- GaAs(110) clean surface, reaction GaCH3(g) → GaCH3* (adsorption of a growth species), lateral cell area of 1.35 nm²: rev-vdW-DF2//r2SCAN+rVV10 (remark: not checked against measurements) E_ads (negative for exothermic adsorption) -1.63 eV
- oxygen atom adsorbed on the Al/Ni termination of NiAl(110), O areal density 1.4 nm⁻², minimum-energy site: BEEF-vdW on rescaled rev-vdW-DF2 geometries (remark: the same calculation in rev-vdW-DF2 missed its lab check on pure metals) adsorption energy Ead of oxygen with μ_O = E(H₂O) − E(H₂) (gas-phase molecules, Ead < 0 exothermic) -0.75 eV
- atomic H on the Al-terminated γ-TiAl(110) surface, indices of the four-atom cell, 1.5 H atoms/nm², most stable site: rev-vdW-DF2 (remark: this method missed its lab check on pure metals) Ead of H with μ_H = ½ E(H₂) (gas-phase molecule, Ead < 0 exothermic) -0.54 eV
- one argon atom on suspended graphene containing a single carbon vacancy: HSE06-D3(BJ) on r2SCAN+rVV10 geometries (remark: r2SCAN+rVV10 missed its lab check on the few such cases measured) physical adsorption energy (negative = energetically favorable) -0.098 eV
- hydroxylated monoclinic HfO₂(001) (7.6 bridging OH per nm²) with adsorbed AlCl₃, non-dissociative adsorption, θ = 0.95 nm⁻²: r2SCAN+rVV10 (remark: not checked against measurements; at best metastable, as a reacted form is lower in r2SCAN+rVV10) adsorption energy E_ads, with ½ E(Al₂Cl₆) as the adsorbate reference -2.10 eV
- bare (110) face of GaP, reaction GaCH3(g) → GaCH3* (adsorption of a growth species), lateral cell size 1.25 nm²: rev-vdW-DF2//r2SCAN+rVV10 (remark: not checked against measurements) adsorption energy (negative if bound) -1.82 eV
- AlMe2Cl adsorbed on 4H-SiC(0001), with one H on each top Si atom, non-dissociative adsorption, θ = 1.02 nm⁻²: ωB97M-V//r2SCAN+rVV10 (remark: not checked against measurements) E(adsorbate/surface) − E(surface) − ½E([AlMe2Cl]2) 0.23 eV
- lone Cl₂ molecule on substrate-free graphene with a C6 ring vacancy whose 6 perimeter carbon sites are occupied by oxygen: HSE06-D3(BJ) on r2SCAN+rVV10 geometries (remark: r2SCAN+rVV10 missed its lab check on the few such cases measured) physical adsorption energy (negative = energetically favorable) -0.248 eV, E(in-pore minimum) − E(sheet) − E(free gas) 0.214 eV